Computed values

Calculations on ReNi4Pd2Zn in P-4m2 with MACE-MPA-0 (machine-learned potential) yield a bulk modulus of 187 GPa. Calculations on EuPtAs2 in Cmcm, No. 63 with PET-OMat-S (machine-learned potential) yield a bulk modulus of 82 GPa.